DFT results

Sc2MoCr [P4mm], neutral Cr vacancy, 32-atom cell, from the pure elements by HSE (remark: doubtful: it includes the strain energy of another functional's geometry) → formation energy 0.78 eV
Ti3AlC [Cmcm], neutral Al vacancy (V(Al)), 30-atom cell, μ_i = μ_i(pure element) by DFT-LDA (remark: doubtful: it includes the strain energy of another functional's geometry) → formation energy 3.21 eV
BaPt4In [F-43m], neutral Ba vacancy (V(Ba)), 24-atom cell, μ_i = μ_i(pure element) by PET-MAD-S 1.6 (machine-learned potential) → formation energy 0.83 eV
CaTi2IrO8 [Cmmm], neutral O interstitial, 24-atom cell, from the pure elements by r²SCAN → formation energy 1.19 eV
CdZnIn4O8 [C2/m], neutral native Zn interstitial (Zn(i)), 28-atom cell, μ_i = μ_i(pure element) by SevenNet-l3i5 (machine-learned potential) → formation energy 1.87 eV
Bi5SbTe9 [P3m1], neutral native Sb interstitial (Sb(i)), 45-atom cell, μ_i = μ_i(pure element) by SOGGA (remark: doubtful: it includes the strain energy of another functional's geometry) → formation energy 1.44 eV
Ca2Pt4ZnSn3 [P-4m2], neutral Sn vacancy (V(Sn)) (4-fold site), 30-atom cell, μ_i = μ_i(pure element) by r²SCAN+SOC (remark: doubtful: it includes the strain energy of another functional's geometry) → formation energy 2.18 eV
InSbSe3, neutral Se vacancy (next to 3 In and 3 Sb) in a sheet, 20-atom cell, from the pure elements by GGA-PBEsol → formation energy 1.76 eV
Li4CuCl5 [R3m], neutral Cl vacancy (V(Cl)) (site 4 of 5), 40-atom cell, μ_i = μ_i(pure element) by GGA-PBEsol → formation energy 4.65 eV
Ni4Ga3Ge [R3], neutral N in an interstitial position (N(i)), 32-atom cell, μ_i = μ_i(pure element) by HSE (remark: doubtful: it includes the strain energy of another functional's geometry) → formation energy 3.33 eV
ScInAl6N8 [P3m1], neutral Sc-on-In antisite (Sc(In)), 64-atom cell, μ_i = μ_i(pure element) by r²SCAN → formation energy -4.10 eV
BeCu2Cl4 [I-42m], neutral Be vacancy, 35-atom cell, from the pure elements by HSE (remark: doubtful: it includes the strain energy of another functional's geometry) → formation energy 4.63 eV
CaAg11Zn [P-1], neutral Zn-on-Ag antisite (Zn(Ag)) (next to 12 Ag, 1 Ca and 1 Zn), 26-atom cell, μ_i = μ_i(pure element) by PET-OMAD-S (machine-learned potential) → formation energy -0.06 eV
Ni5CuGe2 [Pbam], neutral Ni-on-Cu antisite (Ni(Cu)), 32-atom cell, μ_i = μ_i(pure element) by GGA-PBEsol → formation energy -0.46 eV
Co4NiCu [R3], neutral Cu vacancy (V(Cu)), 24-atom cell, μ_i = μ_i(pure element) by GGA-PBEsol → formation energy 1.61 eV
Pb6SSe4Te [P1], neutral Te-on-Se antisite (Te(Se)) (site 4 of 4), 36-atom cell, μ_i = μ_i(pure element) by HSE (remark: doubtful: it includes the strain energy of another functional's geometry) → formation energy 0.50 eV
ZrV4Mo [F-43m], neutral Mo vacancy (Vac(Mo)), 24-atom cell, μ_i = μ_i(pure element) by HSE (remark: doubtful: it includes the strain energy of another functional's geometry) → formation energy 4.84 eV
NbSnS2Se2 [P-3m1], neutral Se vacancy (V(Se)), 24-atom cell, μ_i = μ_i(pure element) by r²SCAN+D3(BJ)+SOC → formation energy 2.25 eV
MgHgI2 [P63/mmc], neutral Hg vacancy, 32-atom cell, from the pure elements by r²SCAN → formation energy -0.27 eV
Zr3TiSeTe7 [P3m1], neutral Se-on-Te antisite (Se(Te)) (site 7 of 7), 36-atom cell, μ_i = μ_i(pure element) by HSE06+D3(BJ) (remark: doubtful: it includes the strain energy of another functional's geometry) → formation energy -0.30 eV
Fe5Co3 [P4/mmm], neutral Fe-on-Co antisite (site 2 of 2), 32-atom cell, Fe-rich by r²SCAN → formation energy -0.05 eV
MnSb4Se7 [C2/m], neutral Cu in an interstitial position (Cu(i)), 36-atom cell, μ_i = μ_i(pure element) by r²SCAN (remark: not the ground state) → formation energy 0.75 eV
In2Ga2P3As [Pm], neutral P vacancy (V(P)) (site 6 of 6), 32-atom cell, μ_i = μ_i(pure element) by GGA-PBEsol → formation energy 2.23 eV
Rb2SiH5F [I4mm], neutral F vacancy (V(F)), 36-atom cell, μ_i = μ_i(pure element) by r²SCAN → formation energy 6.08 eV